DFT results

We ran ωB97M-V/SMD//B3LYP-D4 on hydrolytic cleavage of the silicon–oxygen bond of the SiO₂ model compound Si(OSiH₃)(OH)F-OSiH₃ by H₃O⁺ in aqueous acid (3 added explicit waters, c(etchant) = 1 mol/L, along the associative path) (remark: this method missed its lab check; the change with temperature is unreliable; probably too high, as the hydronium must stay beside the bond) and found that its activation free energy at 80 °C (largest rise from the reactants or any earlier minimum) is 95.9 kJ mol⁻¹, its base-10 logarithm of the per-bond Eyring rate in s⁻¹ at 80 °C and an etchant concentration of 1 mol L⁻¹ is -1.3, its activation free energy at 160 °C (largest rise from the reactants or any earlier minimum) is 114.3 kJ mol⁻¹ and its base-10 logarithm of the per-bond Eyring rate in s⁻¹ at 160 °C and an etchant concentration of 1 mol L⁻¹ is -0.8. When aqueous Y-O scission with H₂O₂ as the etching species (no O-O cleavage, Y(OH)F(H₂O)-OY(OH)₂(H₂O) cluster for Y₂O₃) (3 extra explicit H2O, [etchant] = 1 M, incoming ligand coordinates to the metal first) is calculated with ωB97M-V/SMD//B3LYP-D4 (remark: this method missed its lab check; the change with temperature is unreliable; the metal has fewer neighbors than in many solids, so may react far more easily than its film; the metal may hold too few waters; ωB97M-V's barriers on metals are below measured ones; forms with a further bridge, which can be much lower, were left out), the activation free energy at 80 °C (largest rise from the reactants or any earlier minimum) is 42.9 kJ mol⁻¹ and the base-10 logarithm of the per-bond Eyring rate in s⁻¹ at 80 °C and an etchant concentration of 1 mol L⁻¹ is 6.5. When OH⁻ attack on a Si(OH)₂F-OSi(OH)₃ cluster representing SiO₂ with Si–O bond rupture in aqueous medium (4 added explicit waters, c(etchant) = 1 mol/L, along the associative path) is calculated with ωB97M-V/SMD//B3LYP-D4 (remark: this method missed its lab check; the change with temperature is unreliable), the activation free energy at 80 °C (largest rise from the reactants or any earlier minimum) is 36.4 kJ mol⁻¹ and the base-10 logarithm of the per-bond Eyring rate in s⁻¹ at 80 °C and an etchant concentration of 1 mol L⁻¹ is 7.5. We ran ωB97M-V/SMD//B3LYP-D4 on the aqueous cleavage of the Si-N bond of SiF3-N(SiH3)2 (a cluster model of silicon nitride) by two HF (3 further explicit waters, etchant at 1 mol/L, its parts already together, associative path) (remark: this method missed its lab check; the change with temperature is unreliable; ωB97M-V's Si-N barriers are far below those from measured etch rates) and found that its activation free energy at 80 °C (largest rise from the reactants or any earlier minimum) is 50.5 kJ mol⁻¹ and its log10 k (Eyring, per bond, k in s⁻¹, 80 °C, 1 M preassociated etchant) is 5.4. When the reaction Si(SiH₃)(OH)₂-SiH₃ + H₃PO₄ (Si-Si cleavage, aqueous, Si cluster model) (microsolvated by 3 additional H2O, c(etchant) = 1 mol/L, direct path without an adduct) is calculated with ωB97M-V/SMD//B3LYP-D4 (remark: this method missed its lab check; the change with temperature is unreliable), the activation free energy at 80 °C (largest rise from the reactants or any earlier minimum) is 104.0 kJ mol⁻¹, the base-10 logarithm of the per-bond Eyring rate in s⁻¹ at 80 °C and an etchant concentration of 1 mol L⁻¹ is -2.5, the activation free energy at 160 °C (largest rise from the reactants or any earlier minimum) is 121.4 kJ mol⁻¹ and the base-10 logarithm of the per-bond Eyring rate in s⁻¹ at 160 °C and an etchant concentration of 1 mol L⁻¹ is -1.7. When the aqueous cleavage of the B-O bond of [B(OH)2(OOH)-OH]⁻ by H2O2 (keeping its O-O bond) (3 further explicit waters, etchant at 1 mol/L, dissociative path) is calculated with ωB97M-V/SMD//B3LYP-D4 (remark: this method missed its lab check; the change with temperature is unreliable), the activation free energy at 80 °C (largest rise from the reactants or any earlier minimum) is 74.6 kJ mol⁻¹ and the base-10 logarithm of the per-bond Eyring rate in s⁻¹ at 80 °C and an etchant concentration of 1 mol L⁻¹ is 1.8. When the Si-N bond-breaking reaction in wet etching of silicon nitride by aqueous F⁻ (cluster model SiH(OH)₂-NHSiH₃) (3 added explicit waters, c(etchant) = 1 mol/L, along the associative path) is calculated with ωB97M-V/SMD//B3LYP-D4 (remark: this method missed its lab check; the change with temperature is unreliable; ωB97M-V's Si-N barriers are far below those from measured etch rates), the activation free energy at 80 °C (largest rise from the reactants or any earlier minimum) is 76.9 kJ mol⁻¹ and the base-10 logarithm of the per-bond Eyring rate in s⁻¹ at 80 °C and an etchant concentration of 1 mol L⁻¹ is 1.5. When aqueous-phase Si–H bond breaking induced by OH⁻ in the Si(GeH₃)(SiH₃)₂–H cluster representing SiGe (3 added explicit waters, c(etchant) = 1 mol/L, along the associative path) is calculated with ωB97M-V/SMD//B3LYP-D4 (remark: this method missed its lab check; the change with temperature is unreliable), the activation free energy at 80 °C (largest rise from the reactants or any earlier minimum) is 88.2 kJ mol⁻¹ and the base-10 logarithm of the per-bond Eyring rate in s⁻¹ at 80 °C and an etchant concentration of 1 mol L⁻¹ is -0.2. When the aqueous oxidation of the Si-H bond of Si(SiH3)3-H (a cluster model of silicon) by peracetic acid with HF (one-step oxidation by 1 molar preassociated etchant with 3 added explicit waters) is calculated with ωB97M-V/SMD//B3LYP-D4 (remark: this method missed its lab check; the change with temperature is unreliable; B3LYP-D4 and ωB97M-V disagree, so the saddle may be misplaced; probably too high, as this functional overestimates saddles with a long O-O bond), the activation free energy at 80 °C (largest rise from the reactants or any earlier minimum) is 149.9 kJ mol⁻¹ and the log10 k (Eyring, per bond, k in s⁻¹, 80 °C, 1 M preassociated etchant) is -9.3. We ran ωB97M-V/SMD//B3LYP-D4 on the aqueous cleavage of the In-O bond of In(OH)2(H2O)-OZn(OH)(H2O)2 (a cluster model of an oxide of In, Ga, Zn or Sn, such as IGZO or ITO) by H2O2 (keeping its O-O bond) (3 extra explicit H2O, [etchant] = 1 M, incoming ligand coordinates to the metal first) (remark: this method missed its lab check; the change with temperature is unreliable; the metal has fewer neighbors than in many solids, so may react far more easily than its film; the metal may hold too few waters; ωB97M-V's barriers on metals are below measured ones; forms with a further bridge, which can be much lower, were left out) and found that its activation free energy at 80 °C (largest rise from the reactants or any earlier minimum) is 49.6 kJ mol⁻¹ and its base-10 logarithm of the per-bond Eyring rate in s⁻¹ at 80 °C and an etchant concentration of 1 mol L⁻¹ is 5.5. When the reaction Si(OSiH₃)₃-OH + CH3COOH (aq, Si-O cleavage, SiO₂ cluster model) (3 added explicit waters, c(etchant) = 1 mol/L, along the associative path) is calculated with ωB97M-V/SMD//B3LYP-D4 (remark: this method missed its lab check; the change with temperature is unreliable), the activation free energy at 80 °C (largest rise from the reactants or any earlier minimum) is 76.3 kJ mol⁻¹ and the base-10 logarithm of the per-bond Eyring rate in s⁻¹ at 80 °C and an etchant concentration of 1 mol L⁻¹ is 1.6. We ran ωB97M-V/SMD//B3LYP-D4 on the aqueous oxidation of the Si-Si bond of SiH2-SiH2 in the ring SiH2(SiH2)3 (a cluster model of amorphous silicon) by peracetic acid (with 3 extra water molecules treated explicitly, 1 mol L⁻¹ etchant, oxidation via a multistep mechanism) (remark: this method missed its lab check; the change with temperature is unreliable) and found that its activation free energy at 80 °C (largest rise from the reactants or any earlier minimum) is 103.6 kJ mol⁻¹ and its base-10 logarithm of the per-bond Eyring rate in s⁻¹ at 80 °C and an etchant concentration of 1 mol L⁻¹ is -2.5. We ran ωB97M-V/SMD//B3LYP-D4 on the aqueous cleavage of the Hf-O bond of Hf(OH)3-OTi(OH)3 (a cluster model of doped or mixed HfO2) by H3PO4 (3 extra explicit H2O, [etchant] = 1 M, incoming ligand coordinates to the metal first) (remark: this method missed its lab check; the change with temperature is unreliable; the metal has fewer neighbors than in many solids, so may react far more easily than its film; the metal may hold too few waters; ωB97M-V's barriers on metals are below measured ones; forms with a further bridge, which can be much lower, were left out) and found that its activation free energy at 80 °C (largest rise from the reactants or any earlier minimum) is 87.4 kJ mol⁻¹, its base-10 logarithm of the per-bond Eyring rate in s⁻¹ at 80 °C and an etchant concentration of 1 mol L⁻¹ is -0.1, its activation free energy at 160 °C (largest rise from the reactants or any earlier minimum) is 89.7 kJ mol⁻¹ and its base-10 logarithm of the per-bond Eyring rate in s⁻¹ at 160 °C and an etchant concentration of 1 mol L⁻¹ is 2.1. When the aqueous oxidation of the Si-H bond of Si(OSiH3)3-H (a cluster model of silicon's native oxide) by H2O2 with HF (3 more explicit waters, c(etchant) = 1 mol/L, etchant preassembled, oxidation in multiple steps) is calculated with ωB97M-V/SMD//B3LYP-D4 (remark: this method missed its lab check; the change with temperature is unreliable), the activation free energy at 80 °C (largest rise from the reactants or any earlier minimum) is 141.3 kJ mol⁻¹ and the log10 k (Eyring, per bond, k in s⁻¹, 80 °C, 1 M preassociated etchant) is -8.0. We ran ωB97M-V/SMD//B3LYP-D4 on the reaction Ge(OH)₃-OH + HF + H₃O⁺ (Ge–O cleavage, aq) (microsolvated by 3 additional H2O, c(preassociated etchant) = 1 mol/L, associative path) (remark: this method missed its lab check; the change with temperature is unreliable) and found that its activation free energy at 80 °C (largest rise from the reactants or any earlier minimum) is 48.1 kJ mol⁻¹ and its log10 k (Eyring, per bond, k in s⁻¹, 80 °C, 1 M preassociated etchant) is 5.7. When the aqueous cleavage of the B-O bond of B(OH)2-OPO(OH)2 (a cluster model of borophosphosilicate glass) by acid hydrolysis with H3O⁺ (3 further explicit waters, etchant at 1 mol/L, associative path) is calculated with ωB97M-V/SMD//B3LYP-D4 (remark: this method missed its lab check; the change with temperature is unreliable; probably too high, as the hydronium must stay beside the bond), the activation free energy at 80 °C (largest rise from the reactants or any earlier minimum) is 57.0 kJ mol⁻¹, the base-10 logarithm of the per-bond Eyring rate in s⁻¹ at 80 °C and an etchant concentration of 1 mol L⁻¹ is 4.4, the activation free energy at 160 °C (largest rise from the reactants or any earlier minimum) is 74.9 kJ mol⁻¹ and the base-10 logarithm of the per-bond Eyring rate in s⁻¹ at 160 °C and an etchant concentration of 1 mol L⁻¹ is 3.9. We ran ωB97M-V/SMD//B3LYP-D4 on the splitting of the SiF₂-Si bond by HF₂⁻ at a (100)-type edge atom of a water-solvated ten-atom silicon cage with dangling bonds saturated by hydrogen (3 added explicit waters, c(etchant) = 1 mol/L, along the associative path) (remark: this method missed its lab check; the change with temperature is unreliable; rough, as its top isn't a saddle) and found that its activation free energy at 80 °C (largest rise from the reactants or any earlier minimum) is 45.9 kJ mol⁻¹ and its base-10 logarithm of the per-bond Eyring rate in s⁻¹ at 80 °C and an etchant concentration of 1 mol L⁻¹ is 6.1. When OH⁻ attack on a GeCl(OH)₂-OGeH₃ cluster representing GeO₂ with Ge–O bond rupture in aqueous medium (3 added explicit waters, c(etchant) = 1 mol/L, along the associative path) is calculated with ωB97M-V/SMD//B3LYP-D4 (remark: this method missed its lab check; the change with temperature is unreliable), the activation free energy at 80 °C (largest rise from the reactants or any earlier minimum) is 61.3 kJ mol⁻¹ and the base-10 logarithm of the per-bond Eyring rate in s⁻¹ at 80 °C and an etchant concentration of 1 mol L⁻¹ is 3.8. We ran ωB97M-V/SMD//B3LYP-D4 on Ge–Ge bond oxidation by H₂O₂ in water (Ge(GeH₃)(SiH₃)(OH)-GeH₃ cluster model of SiGe) (with 3 extra water molecules treated explicitly, 1 mol L⁻¹ etchant, oxidation via a multistep mechanism) (remark: this method missed its lab check; the change with temperature is unreliable; ωB97M-V's barriers for Ge and SiGe are far above those from measured etch rates) and found that its activation free energy at 80 °C (largest rise from the reactants or any earlier minimum) is 164.1 kJ mol⁻¹ and its base-10 logarithm of the per-bond Eyring rate in s⁻¹ at 80 °C and an etchant concentration of 1 mol L⁻¹ is -11.4. When the wet-chemical oxidation of the germanium–silicon bond in Ge(OH)₃–SiH₃ (SiGe cluster model) by aqueous peracetic acid (with 3 extra water molecules treated explicitly, 1 mol L⁻¹ etchant, oxidation via a multistep mechanism) is calculated with ωB97M-V/SMD//B3LYP-D4 (remark: this method missed its lab check; the change with temperature is unreliable; ωB97M-V's barriers for Ge and SiGe are far above those from measured etch rates), the activation free energy at 80 °C (largest rise from the reactants or any earlier minimum) is 87.0 kJ mol⁻¹ and the base-10 logarithm of the per-bond Eyring rate in s⁻¹ at 80 °C and an etchant concentration of 1 mol L⁻¹ is 0.0. We ran ωB97M-V/SMD//B3LYP-D4 on the breaking of the Si-N bond in a cluster model of SiCN, Si(CH₃)₃-NHSiH₃, by HF with H₃O⁺ participation in the aqueous phase (adduct-free direct pathway, 1 M etchant as a preformed complex, 3 added explicit waters) (remark: this method missed its lab check; the change with temperature is unreliable; ωB97M-V's Si-N barriers are far below those from measured etch rates) and found that its activation free energy at 80 °C (largest rise from the reactants or any earlier minimum) is 28.6 kJ mol⁻¹ and its log10 k (Eyring, per bond, k in s⁻¹, 80 °C, 1 M preassociated etchant) is 8.6. When the cleavage of the Ga–Sb bond by HCl in water for the Ga(OH)₂(H₂O)-SbH₂ cluster model of GaSb (3 more waters included explicitly, 1 mol dm⁻³ etchant with its components already associated, metal first takes up the new ligand) is calculated with ωB97M-V/SMD//B3LYP-D4 (remark: this method missed its lab check; the change with temperature is unreliable; the metal has fewer neighbors than in many solids, so may react far more easily than its film; the metal may hold too few waters; ωB97M-V's barriers on metals are below measured ones), the activation free energy at 80 °C (largest rise from the reactants or any earlier minimum) is 101.4 kJ mol⁻¹ and the log10 k (Eyring, per bond, k in s⁻¹, 80 °C, 1 M preassociated etchant) is -2.1. We ran ωB97M-V/SMD//B3LYP-D4 on the oxidation of the Ge–H bond in the Ge cluster model GeH(GeH₃)₂-H by H₂O₂ in aqueous solution (oxidation by a one-step mechanism, 1 mol dm⁻³ etchant, 3 explicit water molecules added) (remark: this method missed its lab check; the change with temperature is unreliable; B3LYP-D4 and ωB97M-V disagree, so the saddle may be misplaced; probably too high, as this functional overestimates saddles with a long O-O bond; ωB97M-V's barriers for Ge and SiGe are far above those from measured etch rates) and found that its activation free energy at 80 °C (largest rise from the reactants or any earlier minimum) is 169.2 kJ mol⁻¹ and its base-10 logarithm of the per-bond Eyring rate in s⁻¹ at 80 °C and an etchant concentration of 1 mol L⁻¹ is -12.2. We ran ωB97M-V/SMD//B3LYP-D4 on the aqueous cleavage of the Si-H bond of SiH(SiH3)2-H (a cluster model of silicon) by acid hydrolysis with H3O⁺ (3 further explicit waters, etchant at 1 mol/L, direct path with no adduct) (remark: this method missed its lab check; the change with temperature is unreliable; probably too high, as the hydronium must stay beside the bond) and found that its activation free energy at 80 °C (largest rise from the reactants or any earlier minimum) is 149.4 kJ mol⁻¹, its base-10 logarithm of the per-bond Eyring rate in s⁻¹ at 80 °C and an etchant concentration of 1 mol L⁻¹ is -9.2, its activation free energy at 160 °C (largest rise from the reactants or any earlier minimum) is 164.4 kJ mol⁻¹ and its base-10 logarithm of the per-bond Eyring rate in s⁻¹ at 160 °C and an etchant concentration of 1 mol L⁻¹ is -6.9. When the wet-etch step in which aqueous OH⁻ and N(CH₃)₄⁺ together break the Si-O bond of the SiO₂ model Si(OSiH₃)(OH)₂-OSiH₃ (microsolvated by 3 additional H2O, c(preassociated etchant) = 1 mol/L, associative path) is calculated with ωB97M-V/SMD//B3LYP-D4 (remark: this method missed its lab check; the change with temperature is unreliable), the activation free energy at 80 °C (largest rise from the reactants or any earlier minimum) is 59.7 kJ mol⁻¹ and the log10 k (Eyring, per bond, k in s⁻¹, 80 °C, 1 M preassociated etchant) is 4.0. When the BF₂-OSi(OH)₃ + HF reaction in water (B–O cleavage, borosilicate glass cluster model) (3 added explicit waters, c(etchant) = 1 mol/L, along the associative path) is calculated with ωB97M-V/SMD//B3LYP-D4 (remark: this method missed its lab check; the change with temperature is unreliable; rough, as its top isn't a saddle), the activation free energy at 80 °C (largest rise from the reactants or any earlier minimum) is 82.0 kJ mol⁻¹ and the base-10 logarithm of the per-bond Eyring rate in s⁻¹ at 80 °C and an etchant concentration of 1 mol L⁻¹ is 0.7. We ran ωB97M-V/SMD//B3LYP-D4 on OH⁻-mediated Si–Si scission of Si(GeH₃)(SiH₃)(OH)-SiH₃ (a cluster representing SiGe) in aqueous medium (3 added explicit waters, c(etchant) = 1 mol/L, along the associative path) (remark: this method missed its lab check; the change with temperature is unreliable) and found that its activation free energy at 80 °C (largest rise from the reactants or any earlier minimum) is 56.0 kJ mol⁻¹ and its base-10 logarithm of the per-bond Eyring rate in s⁻¹ at 80 °C and an etchant concentration of 1 mol L⁻¹ is 4.6. When the oxidation of the Ge–H bond in the Ge cluster model GeH(GeH₃)F-H by peracetic acid in aqueous solution (with 3 extra water molecules treated explicitly, 1 mol L⁻¹ etchant, oxidation via a multistep mechanism) is calculated with ωB97M-V/SMD//B3LYP-D4 (remark: this method missed its lab check; the change with temperature is unreliable; B3LYP-D4 and ωB97M-V disagree, so the saddle may be misplaced; probably too high, as this functional overestimates saddles with a long O-O bond; ωB97M-V's barriers for Ge and SiGe are far above those from measured etch rates), the activation free energy at 80 °C (largest rise from the reactants or any earlier minimum) is 142.8 kJ mol⁻¹ and the base-10 logarithm of the per-bond Eyring rate in s⁻¹ at 80 °C and an etchant concentration of 1 mol L⁻¹ is -8.3. When the cleavage of the Si–O bond by aqueous F⁻ in the Si(OSiH₃)(OH)₂-OSiH₃ cluster model of SiO₂ (3 added explicit waters, c(etchant) = 1 mol/L, along the associative path) is calculated with ωB97M-V/SMD//B3LYP-D4 (remark: this method missed its lab check; the change with temperature is unreliable), the activation free energy at 80 °C (largest rise from the reactants or any earlier minimum) is 78.9 kJ mol⁻¹ and the base-10 logarithm of the per-bond Eyring rate in s⁻¹ at 80 °C and an etchant concentration of 1 mol L⁻¹ is 1.2. We ran ωB97M-V/SMD//B3LYP-D4 on the reaction in which aqueous H₂O₂ retains its O–O bond while splitting the Nb–N bond of a NbO(OH)₂-NHNbO(OH)₂ cluster mimicking an oxidized niobium nitride surface (3 extra explicit H2O, [etchant] = 1 M, incoming ligand coordinates to the metal first) (remark: this method missed its lab check; the change with temperature is unreliable; rough, as its top isn't a saddle; the metal has fewer neighbors than in many solids, so may react far more easily than its film; the metal may hold too few waters; ωB97M-V's barriers on metals are below measured ones; forms with a further bridge, which can be much lower, were left out) and found that its effective activation Gibbs energy at 80 °C (maximum rise above the lowest preceding minimum, reactants and off-path minima included) is 38.0 kJ mol⁻¹ and its base-10 logarithm of the per-bond Eyring rate in s⁻¹ at 80 °C and an etchant concentration of 1 mol L⁻¹ is 7.2. We ran ωB97M-V/SMD//B3LYP-D4 on the aqueous oxidation of the Ge-Ge bond of GeF3-GeH3 (a cluster model of germanium) by HO2⁻ (3 further explicit waters, etchant at 1 mol/L, multistep oxidation) (remark: this method missed its lab check; the change with temperature is unreliable; probably too high, as this functional overestimates saddles with a long O-O bond; ωB97M-V's barriers for Ge and SiGe are far above those from measured etch rates) and found that its activation free energy at 80 °C (largest rise from the reactants or any earlier minimum) is 91.5 kJ mol⁻¹ and its base-10 logarithm of the per-bond Eyring rate in s⁻¹ at 80 °C and an etchant concentration of 1 mol L⁻¹ is -0.7. When Si–O scission in SiO₂ by NH₂OH(aq) (attacking atom: O, cluster model: SiF₃-OSi(OH)₃) (3 added explicit waters, c(etchant) = 1 mol/L, along the associative path) is calculated with ωB97M-V/SMD//B3LYP-D4 (remark: this method missed its lab check; the change with temperature is unreliable; a lower path may exist), the activation free energy at 80 °C (largest rise from the reactants or any earlier minimum) is 43.4 kJ mol⁻¹ and the base-10 logarithm of the per-bond Eyring rate in s⁻¹ at 80 °C and an etchant concentration of 1 mol L⁻¹ is 6.4.